Calculated properties

When rocksalt MgSe is calculated with r²SCAN, the mh* (Fröhlich model) is 1.0 m_0 and the me* (Fröhlich model) is 0.31 m_0.